Simulation summary

Task: estimate the r2SCAN+U result for Cu₂FeF₆ (P1).
Answer: D_calc 4.72 g/cm³, energy relative to competing phases 50 meV/atom and DOS(E_F) 0.32 per eV per atom

Q: What does r2SCAN give for Zn₃Ge₃N₄ (P3̄m1)?
A: The D_calc is 5.45 g/cm³, the energy relative to competing phases is 346 meV/atom, the atomization energy per atom is 3.44 eV atom⁻¹ and the DOS(E_F) is 0.09 per eV per atom.

Q: What does r2SCAN give for TiGeRuO₆ (P1̄)?
A: The D_calc is 5.79 g/cm³, the energy relative to competing phases is 11 meV/atom and the atomization energy per atom is 5.65 eV atom⁻¹.

Task: estimate the r2SCAN result for TaO2 (P-3c1) (no spin).
Answer: D_calc 9.68 g/cm³ and atomization energy per atom 7.39 eV atom⁻¹
As measured, TaO2 (tetragonal, P42/mnm) has a density of 10 g/cm³ (298 K).

Task: estimate the r2SCAN+U result for AlGeTaO₆ (P4₂nm).
Answer: D_calc 6.97 g/cm³

Q: What does r2SCAN give for niobium dioxyfluoride (NbO₂F) (Imma)?
A: The D_calc is 3.93 g/cm³, the energy relative to competing phases is 41 meV/atom and the atomization energy per atom is 6.31 eV atom⁻¹.
As measured, NbO2F (Pm-3m) has a density of 4 g/cm³.

Q: What does r2SCAN give for zavaritskite (BiOF) (P4/nmm)?
A: The D_calc is 9.31 g/cm³, the energy relative to competing phases is -23 meV/atom and the atomization energy per atom is 3.94 eV atom⁻¹.
Experiment gives BiOF (P4/nmm) a density of 9.21 g/cm³ (zavaritskite, from X-ray cell).

Task: estimate the r2SCAN+rVV10 result for K₂ZnSn (P6₃/mmc).
Answer: D_calc 3.34 g/cm³, atomization energy per atom 1.92 eV atom⁻¹ and DOS(E_F) 0.01 per eV per atom

Q: What does r2SCAN give for YMo₂N₃ (I4̄m2)?
A: The D_calc is 6.77 g/cm³, the energy relative to competing phases is 239 meV/atom, the atomization energy per atom is 5.77 eV atom⁻¹ and the DOS(E_F) is 0.43 per eV per atom.

Task: estimate the r2SCAN result for Cu₅NbO₄ (P4/n) (without spin polarization).
Answer: D_calc 5.99 g/cm³, atomization energy per atom 4.70 eV atom⁻¹ and DOS(E_F) 0.162 per eV per atom

Q: What does r2SCAN+rVV10 give for CuMg₃SbF₅ (Pmn2₁)?
A: The D_calc is 4.51 g/cm³, the energy relative to competing phases is 76 meV/atom, the atomization energy per atom is 4.56 eV atom⁻¹ and the DOS(E_F) is 0.04 per eV per atom.

Task: estimate the r2SCAN+rVV10 result for Bi₂Sn₃Te₃ (Pm3̄m).
Answer: D_calc 7.54 g/cm³, energy relative to competing phases 76 meV/atom, atomization energy per atom 3.01 eV atom⁻¹ and DOS(E_F) 0.19 per eV per atom